Relaxed structures from a DFT study of an O vacancy near the interface of Si4O5N2 on Si(001)

They can include metastable forms and reference structures, such as a clean host or a free molecule. Learned potentials proposed many of the starting structures, and made any amorphous part.

A reaction's end (H8N22O53SSi154), relaxed in r2SCAN:
238
Lattice="11.5491 0 0 0 11.5491 0 -0.5436 -0.5228 28.8671" pbc="T T T"
O 10.925 7.282 0.121
O 3.318 11.326 0.334
O 0.414 11.352 0.309
Si 9.32 3.83 0.533
Si 10.318 11.41 0.509
O 5.162 6.033 0.593
Si 4.961 11.258 0.637
Si 2.209 3.566 0.66
Si 4.579 7.542 0.66
Si 5.2 3.288 0.818
Si 9.493 7.439 0.983
Si 2.281 7.595 1.024
Si 1.861 11.357 1.132
Si 9.576 1.79 1.806
O 5.559 8.077 1.849
Si 5.487 5.239 2.034
Si 1.812 5.531 2.032
Si 9.572 9.569 1.959
Si 5.497 1.468 2.139
Si 1.854 1.835 2.241
Si 9.411 5.505 2.204
Si 5.548 9.668 2.296
Si 1.834 9.43 2.392
Si 7.598 1.728 3.264
Si 11.364 1.866 3.413
Si 7.418 5.603 3.401
Si 11.418 5.562 3.431
Si 7.635 9.653 3.392
Si 3.67 5.568 3.512
Si 11.351 9.46 3.522
Si 3.711 1.733 3.641
Si 3.705 9.576 3.753
Si 7.511 3.658 4.736
Si 7.515 7.609 4.702
Si 7.596 -0.06 4.821
Si 11.366 7.503 4.818
Si 11.371 11.458 4.79
Si 3.712 3.695 4.925
Si 11.388 3.708 4.866
Si 3.712 7.521 4.883
Si 3.655 -0.09 5.066
Si 9.417 7.542 6.143
Si 5.674 -0.108 6.235
Si 9.485 -0.092 6.204
Si 1.755 3.693 6.245
Si 5.658 3.684 6.225
Si 9.424 3.711 6.172
Si 1.745 7.543 6.193
Si 5.657 7.565 6.189
Si 1.675 -0.1 6.264
Si 9.426 5.642 7.548
Si 1.714 9.486 7.542
Si 9.45 9.491 7.519
Si 1.73 1.796 7.627
Si 5.641 1.784 7.614
Si 9.46 1.808 7.587
Si 1.752 5.64 7.586
Si 5.659 5.639 7.562
Si 5.63 9.493 7.561
Si 3.687 1.773 8.937
Si 3.705 5.649 8.923
Si 11.36 5.649 8.934
Si 3.655 9.51 8.877
Si 7.547 9.508 8.926
Si 11.362 9.501 8.913
Si 7.549 1.784 8.976
Si 11.37 1.799 8.976
Si 7.543 5.649 8.96
Si 3.66 -0.154 10.293
Si -0.172 -0.145 10.325
Si 7.531 -0.144 10.346
Si -0.171 3.721 10.311
Si 3.69 3.702 10.278
Si 7.535 3.717 10.308
Si -0.171 7.603 10.283
Si 3.664 7.612 10.263
Si 7.539 7.599 10.294
Si 9.469 7.625 11.646
Si 5.586 7.677 11.618
Si 1.763 -0.153 11.702
Si 5.559 -0.144 11.677
Si 9.467 -0.138 11.711
Si 1.772 3.691 11.653
Si 5.601 3.72 11.652
Si 9.453 3.692 11.656
Si 1.75 7.581 11.665
Si 5.534 5.731 12.882
Si 9.507 5.661 12.903
Si 5.557 1.782 13.023
Si 1.757 5.62 12.988
Si 1.742 1.783 13.066
Si 9.445 1.793 13.07
Si 1.8 9.478 13.096
Si 5.61 9.533 13.122
Si 9.459 9.502 13.101
Si 7.518 5.8 14.073
Si -0.18 5.517 14.33
Si 3.681 5.729 14.345
Si 7.474 1.732 14.384
Si 3.665 1.856 14.441
Si -0.143 9.429 14.438
Si -0.184 1.759 14.455
Si 3.707 9.47 14.543
Si 7.551 9.631 14.521
Si 7.299 3.863 15.284
Si 7.511 7.573 15.626
Si -0.072 7.423 15.677
Si -0.198 -0.2 15.799
Si 3.74 -0.073 15.793
Si 3.585 3.856 15.762
Si -0.274 3.66 15.87
Si 3.682 7.509 15.945
Si 7.616 -0.016 16.056
Si 9.027 3.849 16.749
Si 5.601 4.458 16.807
Si 9.473 7.087 16.793
Si 1.75 0.197 16.98
H 1.735 1.693 17.032
Si 5.747 6.815 16.968
Si 1.69 4.425 17.12
Si 1.695 7.001 17.213
Si 5.573 -0.051 17.295
N 9.208 5.428 17.397
Si 9.668 -0.073 17.475
O 8.264 2.757 17.79
O 5.36 10.08 18.162
N 5.628 1.314 18.435
O 5.996 3.941 18.353
N 9.812 7.578 18.446
O 9.512 10.168 18.43
O 1.982 3.659 18.547
O 6.226 6.959 18.54
O 10.18 1.076 18.552
Si 6.861 2.588 18.617
Si 9.641 5.947 18.942
Si 1.827 -0.136 19.285
O 11.028 5.272 19.436
Si 1.779 8.216 19.411
O 3.398 8.584 19.413
Si 9.407 8.893 19.425
Si 4.409 9.863 19.488
N 3.537 -0.188 19.59
Si 4.508 1.241 19.79
N 1.019 1.399 19.909
Si 7.118 7.064 19.89
N 1.149 9.861 19.878
Si 10.846 1.239 20.042
Si 1.884 2.948 20.008
N 7.805 8.653 19.982
O 7.354 2.322 20.126
N 8.43 5.897 20.125
N 3.44 2.432 20.548
O 1.294 6.981 20.456
Si 0.389 5.594 20.747
O 7.526 -0.312 20.762
H 4.535 4.979 20.794
O 10.377 8.945 20.772
O 5.397 9.624 20.752
O 10.633 -0.11 20.896
O 10.126 2.407 20.912
O 1.254 4.19 20.941
H 6.144 6.901 20.962
Si 7.002 9.728 21.027
Si -0.05 10.089 21.115
Si 7.013 1.165 21.233
N 5.334 1.088 21.343
Si 8.992 5.621 21.724
N 10.736 5.851 21.991
H 2.871 0.476 22.092
Si 3.855 1.562 22.077
S 4.404 4.779 22.111
O 8.623 4.126 22.21
Si 9.229 2.632 22.267
H 5.027 5.923 22.434
O 7.966 1.617 22.458
O 8.087 6.673 22.569
O 7.333 9.273 22.564
O 0.668 10.284 22.576
Si 7.256 7.839 23.314
O 5.653 7.495 23.382
O 3.94 1.987 23.649
O 10.142 2.439 23.573
H 1.56 5.199 23.619
Si 10.959 6.17 23.679
O 10.745 7.767 23.984
Si 1.036 10.832 24.093
H 7.051 4.404 24.293
N 0.86 5.489 24.293
O 3.232 8.089 24.346
O 2.523 -0.113 24.386
O 0.037 0.488 24.49
O 9.67 5.537 24.456
Si 4.716 7.536 24.707
Si 3.583 1.003 24.926
Si 10.522 1.626 24.908
N 7.845 7.758 24.919
N 7.112 4.952 25.142
N 0.876 9.444 25.085
O 4.617 6.031 25.347
Si 8.39 6.081 25.299
Si 10.894 8.731 25.289
O 4.923 0.247 25.433
O 9.791 9.898 25.434
O 9.253 0.905 25.614
Si 2.195 8.486 25.556
N 5.384 8.629 25.843
Si 1.354 5.542 25.948
O -0.445 2.705 25.953
Si 7.069 8.834 26.045
N 7.287 10.554 26.035
O 3.041 1.927 26.143
Si 5.74 5.14 26.15
O 1.858 7.055 26.249
Si 8.919 11.005 26.251
O 2.483 4.456 26.369
O 10.894 7.855 26.643
Si 5.945 -0.08 26.664
O 2.953 9.386 26.657
N 5.102 3.67 26.78
N 8.862 6.135 26.928
Si 3.407 3.278 27.001
N -0.003 5.219 26.962
Si 4.448 9.116 27.186
O 6.505 1.304 27.302
Si -0.376 3.572 27.309
O 6.292 6.033 27.401
Si 10.458 6.477 27.386
O 7.469 8.372 27.556
O 9.242 10.993 27.843
Si 6.082 2.758 27.922
Si 7.63 6.781 27.94
N 5.107 10.547 27.893
O 0.721 2.832 28.223
O 9.867 3.534 28.231
O 4.378 7.902 28.232
O 7.423 3.463 28.489
H 1.209 7.315 28.539
N 3.196 2.995 28.723

A reaction's end (H8N22O53SSi154), relaxed in r2SCAN:
238
Lattice="11.5491 0 0 0 11.5491 0 -0.5436 -0.5228 28.8671" pbc="T T T"
O 10.903 7.312 0.168
O 0.398 11.345 0.295
O 3.309 11.321 0.327
Si 10.303 11.419 0.492
Si 2.193 3.556 0.638
Si 9.291 3.853 0.585
O 5.157 6.025 0.589
Si 4.578 7.535 0.649
Si 4.952 11.257 0.625
Si 5.2 3.288 0.82
Si 9.459 7.453 1.01
Si 2.279 7.58 1.015
Si 1.849 11.345 1.117
Si 9.567 1.788 1.808
O 5.571 8.072 1.826
Si 5.476 5.235 2.034
Si 1.796 5.516 2.015
Si 9.556 9.582 1.962
Si 5.496 1.46 2.128
Si 1.843 1.824 2.221
Si 9.371 5.521 2.239
Si 5.547 9.662 2.281
Si 1.829 9.416 2.375
Si 7.594 1.711 3.261
Si 11.364 1.848 3.405
Si 11.409 5.546 3.421
Si 7.388 5.598 3.426
Si 7.625 9.645 3.392
Si 3.654 5.547 3.501
Si 11.35 9.442 3.506
Si 3.706 1.716 3.621
Si 3.703 9.555 3.734
Si 7.511 3.636 4.735
Si 7.51 7.6 4.707
Si 7.599 -0.076 4.819
Si 11.373 7.483 4.803
Si 11.384 11.433 4.773
Si 3.717 3.672 4.913
Si 11.395 3.69 4.854
Si 3.714 7.499 4.867
Si 3.663 11.438 5.045
Si 9.428 7.509 6.127
Si 1.764 3.664 6.232
Si 5.663 3.651 6.22
Si 9.434 3.681 6.158
Si 1.754 7.514 6.179
Si 5.655 7.537 6.184
Si 1.689 11.416 6.245
Si 5.678 11.412 6.224
Si 9.502 11.42 6.181
Si 9.446 5.609 7.535
Si 1.736 9.454 7.525
Si 5.641 9.46 7.548
Si 9.477 9.452 7.495
Si 5.66 1.747 7.606
Si 1.751 1.759 7.606
Si 9.489 1.767 7.557
Si 1.77 5.609 7.573
Si 5.675 5.606 7.553
Si 3.704 1.727 8.921
Si 7.589 1.726 8.944
Si -0.167 5.609 8.923
Si 3.723 5.609 8.914
Si 7.567 5.604 8.947
Si -0.161 9.456 8.894
Si 3.674 9.47 8.865
Si 7.575 9.452 8.89
Si -0.155 1.753 8.951
Si -0.137 3.668 10.285
Si 3.716 3.652 10.258
Si 7.589 3.652 10.272
Si -0.137 7.562 10.272
Si 3.692 7.572 10.252
Si 7.576 7.557 10.277
Si 3.689 11.349 10.28
Si 7.578 11.338 10.304
Si -0.141 11.357 10.299
Si 5.617 -0.211 11.63
Si 1.799 3.63 11.635
Si 5.654 3.627 11.593
Si 9.5 3.633 11.638
Si 5.624 7.627 11.596
Si 9.507 7.585 11.637
Si 1.788 -0.208 11.68
Si 9.503 -0.213 11.682
Si 1.783 7.529 11.659
Si 5.623 5.635 12.79
Si 9.576 5.611 12.876
Si 1.775 1.717 13.046
Si 5.62 1.698 12.98
Si 9.469 1.712 13.027
Si 1.804 5.555 12.969
Si 1.822 9.431 13.086
Si 9.517 9.45 13.116
Si 5.66 9.492 13.098
Si 7.581 5.747 14.018
Si 3.792 5.567 14.239
Si -0.124 5.472 14.331
Si -0.175 1.641 14.405
Si 3.732 1.712 14.384
Si 7.518 1.701 14.369
Si -0.084 9.348 14.487
Si 3.745 9.423 14.498
Si 7.594 9.616 14.514
Si 7.369 3.838 15.27
Si 7.61 7.529 15.553
Si 3.709 3.679 15.68
Si 3.854 7.394 15.741
Si -0.172 -0.262 15.831
Si 3.736 -0.156 15.827
Si -0.288 3.54 15.766
Si 0.041 7.339 15.763
Si 7.628 -0.016 16.065
Si 9.087 3.866 16.752
Si 5.66 4.424 16.779
Si 9.536 7.094 16.795
Si 1.722 4.075 16.895
Si 2.028 6.445 16.881
Si 5.863 6.765 16.884
H 1.764 1.634 17.007
Si 1.749 0.139 17.064
Si 5.573 -0.015 17.322
N 9.298 5.435 17.422
Si 9.677 -0.021 17.489
O 8.33 2.762 17.78
O 6.084 3.978 18.338
O 5.325 10.165 18.254
N 5.641 1.389 18.421
N 9.724 7.662 18.448
H 1.059 8.275 18.434
O 10.246 1.136 18.544
O 1.866 3.576 18.464
O 6.325 6.995 18.451
O 9.426 10.265 18.481
Si 6.923 2.612 18.6
S 3.153 6.014 18.736
H 3.863 7.142 18.826
Si 9.668 6.026 18.964
Si 1.795 0.054 19.433
Si 9.329 8.974 19.449
O 11.119 5.508 19.455
O 3.244 8.867 19.545
N 3.523 0.015 19.629
Si 4.356 10.052 19.576
Si 4.519 1.422 19.784
Si 1.631 8.565 19.756
Si 7.111 7.068 19.871
N 0.991 1.557 20.018
Si 1.88 3.099 20.017
N 7.741 8.681 20.036
Si 10.813 1.4 20.063
O 7.42 2.319 20.101
N 8.452 5.927 20.136
N 1.111 10.179 20.205
N 3.453 2.615 20.564
O 1.198 7.272 20.73
O 7.485 -0.291 20.823
Si 0.411 5.788 20.816
O 10.303 9.126 20.793
O 5.328 9.727 20.831
O 10.103 2.611 20.886
O 1.315 4.389 20.93
H 6.08 6.824 20.885
O 10.473 0.116 20.983
Si 6.939 9.758 21.085
Si 7.023 1.213 21.241
N 5.342 1.25 21.338
Si -0.224 10.327 21.265
Si 8.98 5.667 21.748
N 10.715 5.89 22.038
H 2.859 0.613 22.081
Si 3.851 1.692 22.069
Si 9.224 2.712 22.274
O 8.576 4.19 22.274
O 7.979 1.675 22.458
O 8.065 6.733 22.552
O 7.25 9.296 22.62
O 0.379 10.473 22.768
Si 7.194 7.838 23.329
O 5.612 7.431 23.374
O 10.168 2.452 23.555
O 3.936 2.092 23.651
H 1.217 4.728 23.75
Si 10.943 6.187 23.723
O 10.8 7.773 24.08
Si 0.965 10.955 24.225
H 7.061 4.409 24.334
N 0.844 5.482 24.312
O 3.207 8.119 24.342
O 2.492 -0.027 24.359
O 9.627 5.566 24.461
Si 4.682 7.53 24.695
O 0.064 0.632 24.754
Si 3.566 1.073 24.909
N 7.816 7.773 24.925
Si 10.447 1.719 24.967
N 7.093 4.978 25.169
N 0.863 9.525 25.154
Si 8.367 6.112 25.324
Si 10.892 8.787 25.349
O 4.894 0.292 25.416
O 4.578 6.047 25.385
O 9.774 9.95 25.418
O 9.165 0.954 25.597
Si 2.18 8.536 25.551
N 5.361 8.637 25.825
O 10.905 2.866 25.994
Si 1.338 5.577 25.968
Si 7.042 8.851 26.043
N 7.255 10.571 26.023
O 3.016 1.979 26.131
Si 5.719 5.167 26.169
O 1.79 7.108 26.214
Si 8.881 11.042 26.237
O 2.469 4.499 26.4
Si 5.914 -0.062 26.647
O 10.856 7.953 26.73
O 2.948 9.406 26.664
N 5.09 3.692 26.792
N 8.858 6.178 26.948
Si 3.395 3.31 27.012
N 0 5.295 27.02
Si 4.441 9.118 27.178
O 6.477 1.315 27.291
Si -0.409 3.662 27.369
O 6.283 6.053 27.42
Si 10.447 6.543 27.43
O 7.439 8.401 27.56
O 9.225 11.028 27.827
Si 6.08 2.771 27.92
N 5.094 10.554 27.88
Si 7.614 6.814 27.955
O 0.729 2.848 28.17
O 4.362 7.9 28.22
O 9.918 3.658 28.393
O 7.449 3.447 28.457
H 1.214 7.305 28.529
N 3.193 2.993 28.726

A reaction's end (H8N22O53SSi154), relaxed in r2SCAN:
238
Lattice="11.5491 0 0 0 11.5491 0 -0.5436 -0.5228 28.8671" pbc="T T T"
O 10.922 7.292 0.113
O 3.313 11.333 0.334
O 0.408 11.359 0.307
Si 9.314 3.836 0.524
Si 10.313 11.418 0.508
O 5.148 6.041 0.589
Si 4.956 11.267 0.636
Si 2.202 3.573 0.658
Si 4.57 7.551 0.658
Si 5.191 3.295 0.811
Si 9.491 7.449 0.98
Si 2.272 7.603 1.023
Si 1.856 11.364 1.131
Si 9.571 1.798 1.803
O 5.552 8.083 1.846
Si 5.479 5.245 2.027
Si 1.807 5.538 2.03
Si 9.569 9.576 1.959
Si 5.491 1.477 2.135
Si 1.849 1.842 2.239
Si 9.409 5.512 2.196
Si 5.544 9.675 2.293
Si 1.828 9.437 2.392
Si 7.592 1.734 3.26
Si 11.359 1.872 3.411
Si 7.414 5.607 3.393
Si 11.413 5.567 3.428
Si 7.63 9.658 3.389
Si 3.665 5.573 3.51
Si 11.346 9.466 3.522
Si 3.707 1.739 3.638
Si 3.701 9.582 3.75
Si 7.506 3.663 4.732
Si 7.51 7.612 4.696
Si 7.591 -0.055 4.817
Si 11.366 -0.086 4.788
Si 11.361 7.507 4.816
Si 3.707 3.7 4.923
Si 11.383 3.713 4.863
Si 3.708 7.526 4.88
Si 3.65 -0.084 5.063
Si 9.411 7.545 6.139
Si 5.669 -0.104 6.232
Si 9.479 -0.088 6.2
Si 1.75 3.697 6.242
Si 5.654 3.687 6.221
Si 9.418 3.714 6.168
Si 1.741 7.546 6.19
Si 5.653 7.567 6.185
Si 1.671 -0.096 6.261
Si 9.421 5.644 7.545
Si 1.71 9.489 7.538
Si 9.445 9.494 7.514
Si 1.726 1.799 7.624
Si 5.637 1.787 7.611
Si 9.454 1.811 7.584
Si 1.747 5.643 7.583
Si 5.654 5.642 7.558
Si 5.626 9.495 7.557
Si 3.682 1.774 8.934
Si 3.7 5.65 8.92
Si 11.355 5.65 8.931
Si 3.651 9.511 8.873
Si 7.543 9.509 8.922
Si 11.357 9.502 8.909
Si 7.544 1.786 8.973
Si 11.365 1.801 8.973
Si 7.538 5.65 8.957
Si 3.655 -0.154 10.289
Si -0.177 -0.145 10.321
Si 7.526 -0.143 10.343
Si -0.176 3.722 10.307
Si 3.685 3.702 10.275
Si 7.53 3.718 10.306
Si -0.176 7.604 10.279
Si 3.659 7.613 10.259
Si 7.534 7.6 10.291
Si 1.767 3.69 11.65
Si 5.596 3.72 11.65
Si 9.465 7.625 11.642
Si 5.581 7.676 11.614
Si 1.758 -0.154 11.698
Si 5.554 -0.145 11.674
Si 9.463 -0.139 11.707
Si 9.449 3.691 11.653
Si 1.744 7.58 11.661
Si 5.53 5.73 12.879
Si 9.503 5.661 12.9
Si 5.552 1.781 13.019
Si 1.752 5.619 12.984
Si 1.736 1.781 13.062
Si 9.441 1.792 13.066
Si 1.795 9.476 13.092
Si 5.605 9.531 13.119
Si 9.454 9.5 13.097
Si 7.514 5.8 14.07
Si -0.183 5.515 14.327
Si 3.676 5.727 14.341
Si 7.47 1.73 14.38
Si 3.66 1.854 14.437
Si -0.149 9.425 14.435
Si -0.189 1.756 14.452
Si 3.701 9.466 14.539
Si 7.547 9.627 14.517
Si 7.296 3.861 15.278
Si 7.508 7.57 15.625
Si -0.077 7.419 15.676
Si -0.206 -0.205 15.796
Si 3.732 -0.077 15.787
Si 3.581 3.853 15.758
Si -0.276 3.657 15.867
Si 3.676 7.506 15.942
Si 7.611 -0.02 16.05
Si 9.024 3.846 16.743
Si 5.597 4.457 16.8
Si 9.469 7.082 16.794
Si 1.742 0.192 16.974
H 1.728 1.687 17.031
Si 5.741 6.813 16.965
Si 1.688 4.42 17.119
Si 1.691 6.995 17.211
Si 5.568 -0.057 17.285
N 9.203 5.423 17.395
Si 9.66 -0.082 17.473
O 8.263 2.751 17.782
O 5.355 10.077 18.155
O 5.993 3.937 18.345
N 5.623 1.312 18.423
N 9.811 7.57 18.446
O 9.501 10.159 18.427
O 1.981 3.647 18.545
O 6.218 6.955 18.535
O 10.172 1.068 18.55
Si 6.859 2.585 18.607
Si 9.633 5.939 18.943
Si 1.819 -0.144 19.279
O 11.019 5.261 19.437
Si 1.774 8.21 19.41
O 3.392 8.582 19.409
Si 9.396 8.883 19.423
Si 4.406 9.859 19.483
N 3.531 -0.19 19.58
Si 4.507 1.236 19.774
N 1.01 1.391 19.908
Si 7.099 7.049 19.895
N 1.143 9.856 19.877
Si 10.836 1.233 20.04
Si 1.87 2.938 20.005
N 7.794 8.64 19.977
O 7.346 2.32 20.117
N 8.421 5.89 20.124
O 1.286 6.976 20.453
N 3.429 2.418 20.555
O 7.527 -0.317 20.742
Si 0.381 5.59 20.747
O 5.394 9.627 20.748
O 10.368 8.941 20.77
O 10.624 -0.115 20.896
O 10.119 2.404 20.908
O 1.254 4.187 20.938
H 6.123 6.87 20.967
Si 7.001 9.723 21.019
Si -0.059 10.083 21.113
Si 7.014 1.156 21.22
N 5.333 1.079 21.329
H 4.121 4.309 21.287
Si 8.982 5.623 21.725
N 10.729 5.855 21.989
H 2.88 0.4 22.079
Si 3.841 1.502 22.06
O 8.617 4.126 22.21
Si 9.222 2.633 22.264
S 4.389 5.106 22.339
O 7.96 1.613 22.448
O 8.084 6.678 22.572
O 7.349 9.284 22.554
O 0.662 10.282 22.573
H 3.976 4.165 23.203
Si 7.25 7.85 23.311
O 5.651 7.545 23.382
O 3.914 1.975 23.621
O 10.134 2.439 23.569
H 1.616 5.414 23.624
Si 10.95 6.192 23.675
O 10.723 7.792 23.962
Si 1.025 10.831 24.091
H 7.007 4.475 24.262
N 0.858 5.528 24.292
O 3.22 8.102 24.35
O 2.512 -0.111 24.385
O 0.027 0.488 24.483
O 9.672 5.551 24.463
Si 4.712 7.555 24.694
Si 3.569 1.005 24.923
Si 10.517 1.63 24.905
N 7.845 7.772 24.918
N 7.106 4.966 25.141
N 0.867 9.446 25.085
Si 8.384 6.096 25.296
Si 10.88 8.739 25.278
O 4.915 0.26 25.426
O 4.613 6.052 25.35
O 9.785 9.91 25.435
O 9.249 0.915 25.618
Si 2.189 8.495 25.563
N 5.375 8.643 25.844
O -0.438 2.709 25.944
Si 1.346 5.56 25.951
Si 7.061 8.844 26.041
N 7.279 10.565 26.032
O 3.035 1.946 26.126
Si 5.736 5.161 26.151
O 1.863 7.066 26.266
Si 8.912 11.015 26.251
O 2.475 4.469 26.363
O 10.885 7.852 26.625
Si 5.939 -0.07 26.66
O 2.945 9.404 26.659
N 5.094 3.686 26.774
N 8.851 6.14 26.928
Si 3.4 3.294 26.996
N -0.012 5.223 26.956
Si 4.441 9.128 27.184
O 6.497 1.317 27.291
Si -0.383 3.575 27.301
O 6.284 6.043 27.41
Si 10.447 6.481 27.38
O 7.464 8.383 27.553
O 9.233 11 27.845
Si 6.074 2.77 27.915
Si 7.624 6.794 27.94
N 5.099 10.561 27.891
O 0.709 2.84 28.224
O 9.852 3.53 28.21
O 4.367 7.917 28.234
O 7.411 3.473 28.492
H 1.199 7.324 28.54
N 3.186 3.002 28.715

A reaction's end (H8N22O53SSi154), relaxed in r2SCAN:
238
Lattice="11.5491 0 0 0 11.5491 0 -0.5436 -0.5228 28.8671" pbc="T T T"
O 10.899 7.316 0.165
O 3.304 11.327 0.322
O 0.393 11.35 0.291
Si 10.298 11.425 0.488
Si 2.188 3.561 0.635
Si 9.286 3.858 0.582
O 5.151 6.029 0.585
Si 4.572 7.54 0.645
Si 4.947 11.262 0.621
Si 5.195 3.292 0.816
Si 9.455 7.458 1.006
Si 2.274 7.586 1.01
Si 1.844 11.351 1.113
Si 9.562 1.793 1.804
O 5.565 8.077 1.822
Si 5.471 5.24 2.03
Si 1.791 5.522 2.012
Si 9.551 9.588 1.957
Si 5.491 1.465 2.124
Si 1.838 1.829 2.218
Si 9.365 5.527 2.235
Si 5.541 9.666 2.276
Si 1.823 9.422 2.371
Si 7.589 1.717 3.257
Si 11.358 1.855 3.401
Si 7.382 5.604 3.422
Si 11.404 5.553 3.416
Si 7.619 9.651 3.387
Si 3.649 5.553 3.497
Si 11.345 9.448 3.502
Si 3.701 1.722 3.618
Si 3.698 9.561 3.73
Si 7.506 3.643 4.73
Si 7.505 7.607 4.702
Si 7.593 -0.07 4.814
Si 11.39 3.697 4.849
Si 11.368 7.49 4.799
Si 11.379 11.44 4.768
Si 3.712 3.679 4.908
Si 3.709 7.505 4.863
Si 3.658 11.444 5.041
Si 9.423 7.516 6.122
Si 1.759 3.672 6.227
Si 5.658 3.658 6.215
Si 9.429 3.688 6.152
Si 1.749 7.521 6.174
Si 5.65 7.544 6.179
Si 1.683 11.423 6.24
Si 5.673 11.419 6.22
Si 9.497 11.427 6.176
Si 5.67 5.613 7.549
Si 9.441 5.616 7.53
Si 1.731 9.461 7.521
Si 5.637 9.468 7.544
Si 9.472 9.46 7.49
Si 1.746 1.767 7.6
Si 5.655 1.755 7.602
Si 9.484 1.775 7.551
Si 1.765 5.616 7.568
Si 3.698 1.735 8.916
Si 7.585 1.734 8.938
Si -0.161 1.761 8.944
Si 3.718 5.616 8.909
Si 7.562 5.611 8.942
Si 11.377 5.617 8.917
Si -0.166 9.464 8.889
Si 3.669 9.478 8.86
Si 7.57 9.461 8.887
Si 3.687 7.579 10.246
Si -0.147 -0.182 10.292
Si -0.142 3.676 10.279
Si 3.711 3.659 10.254
Si 7.585 3.66 10.267
Si -0.142 7.57 10.266
Si 7.572 7.564 10.272
Si 7.574 11.348 10.299
Si 3.684 11.358 10.275
Si 5.613 -0.199 11.623
Si 1.793 3.638 11.629
Si 5.65 3.634 11.588
Si 9.496 3.641 11.633
Si 5.62 7.635 11.59
Si 9.502 7.593 11.633
Si 1.782 -0.198 11.673
Si 9.5 -0.202 11.679
Si 1.778 7.537 11.653
Si 5.621 5.642 12.783
Si 9.571 5.618 12.872
Si 1.77 1.726 13.043
Si 5.615 1.707 12.977
Si 9.466 1.723 13.025
Si 1.799 5.563 12.963
Si 1.815 9.441 13.076
Si 5.658 9.503 13.088
Si 9.512 9.459 13.11
Si 7.576 5.759 14.015
Si 3.788 5.578 14.229
Si -0.129 5.479 14.327
Si -0.176 1.65 14.406
Si 3.726 1.723 14.382
Si 7.514 1.711 14.365
Si -0.09 9.356 14.479
Si 3.741 9.44 14.48
Si 7.589 9.624 14.508
Si 7.365 3.848 15.264
Si 7.592 7.539 15.551
Si 3.707 3.693 15.677
Si 3.842 7.414 15.716
Si -0.178 -0.257 15.828
Si 3.731 -0.147 15.822
Si -0.29 3.551 15.77
Si 0.024 7.348 15.757
Si 7.623 -0.007 16.058
Si 9.079 3.873 16.748
Si 5.658 4.441 16.772
Si 9.519 7.102 16.792
Si 1.724 4.085 16.9
Si 2.017 6.463 16.859
Si 5.838 6.783 16.887
H 1.757 1.629 17.018
Si 1.744 0.133 17.062
Si 5.571 -0.002 17.315
N 9.288 5.441 17.416
Si 9.669 -0.023 17.485
O 8.32 2.773 17.778
O 5.336 10.18 18.247
O 6.072 3.991 18.335
N 5.633 1.402 18.416
O 6.373 7.006 18.426
N 9.719 7.663 18.446
H 1.029 8.288 18.427
O 10.23 1.137 18.541
O 1.879 3.567 18.471
O 9.426 10.264 18.479
Si 6.913 2.625 18.599
S 3.276 6.315 18.666
Si 9.659 6.027 18.959
H 2.868 5.112 19.08
Si 1.792 0.033 19.43
Si 9.327 8.974 19.45
O 11.106 5.497 19.451
O 3.237 8.895 19.513
N 3.522 0.02 19.62
Si 4.358 10.055 19.562
Si 1.644 8.549 19.735
Si 4.511 1.425 19.78
Si 7.109 7.075 19.866
N 0.976 1.537 20.015
Si 1.856 3.066 20.024
N 7.74 8.687 20.04
Si 10.797 1.385 20.06
O 7.412 2.329 20.099
N 8.447 5.93 20.135
N 1.111 10.165 20.207
N 3.438 2.614 20.566
O 1.202 7.249 20.709
O 7.479 -0.284 20.819
Si 0.396 5.784 20.811
O 10.303 9.114 20.793
O 5.324 9.733 20.823
O 10.098 2.601 20.886
O 1.312 4.386 20.912
H 6.07 6.827 20.869
O 10.462 0.1 20.976
Si 6.934 9.763 21.082
Si 7.017 1.219 21.236
N 5.336 1.259 21.333
Si -0.225 10.316 21.262
Si 8.972 5.668 21.745
N 10.709 5.889 22.036
H 2.86 0.605 22.079
Si 3.846 1.689 22.069
Si 9.219 2.711 22.273
O 8.573 4.19 22.27
O 7.972 1.678 22.457
O 8.058 6.734 22.55
O 7.241 9.302 22.619
O 0.373 10.477 22.767
Si 7.188 7.842 23.325
O 5.607 7.432 23.372
O 3.928 2.093 23.649
O 10.164 2.453 23.552
Si 10.938 6.189 23.722
H 1.209 4.725 23.753
O 10.796 7.775 24.076
Si 0.959 10.957 24.223
H 7.054 4.415 24.329
N 0.839 5.484 24.311
O 3.201 8.122 24.339
O 2.485 -0.025 24.358
O 9.622 5.569 24.459
Si 4.677 7.533 24.692
O 0.059 0.634 24.756
Si 3.56 1.074 24.908
N 7.811 7.776 24.921
Si 10.443 1.721 24.966
N 7.087 4.982 25.166
N 0.858 9.527 25.151
Si 8.362 6.115 25.321
Si 10.886 8.79 25.346
O 4.889 0.294 25.412
O 4.572 6.05 25.383
O 9.769 9.952 25.414
Si 2.176 8.539 25.548
O 9.159 0.957 25.594
N 5.356 8.64 25.82
O 10.898 2.87 25.992
Si 1.334 5.58 25.966
Si 7.037 8.854 26.038
N 7.25 10.574 26.019
O 3.011 1.981 26.13
Si 5.713 5.17 26.166
O 1.785 7.111 26.212
Si 8.876 11.044 26.233
O 2.463 4.501 26.398
Si 5.91 -0.059 26.644
O 10.85 7.955 26.726
O 2.943 9.41 26.66
N 5.085 3.695 26.789
N 8.853 6.182 26.945
Si 3.39 3.313 27.01
N -0.005 5.298 27.018
Si 4.437 9.122 27.174
O 6.472 1.319 27.287
Si -0.414 3.666 27.367
O 6.277 6.056 27.417
Si 10.441 6.546 27.427
O 7.433 8.404 27.556
O 9.22 11.031 27.824
Si 6.075 2.774 27.917
N 5.09 10.558 27.876
Si 7.609 6.818 27.951
O 0.723 2.852 28.168
O 4.357 7.904 28.216
O 9.912 3.663 28.39
O 7.444 3.451 28.452
H 1.208 7.31 28.524
N 3.187 2.997 28.723
